{"compound": "InGaZnO4 (amorphous, quench rate = 3 K/ps)", "system": "O atom (bonded to 1 Ga and 3 Zn; 2.92 Å from the defect) at interstitial H (charge +1; as a hydroxyl; nearest metals Ga at 2.5 Å, Zn at 2.7 Å, Zn at 2.7 Å, In at 2.8 Å and Zn at 2.8 Å)", "method": "r2SCAN", "remark": "such values missed their lab check; a learned potential made the glass", "¹⁷O QCC (C_Q) [MHz]": 2.64, "electric-field-gradient (EFG) asymmetry η": 0.59}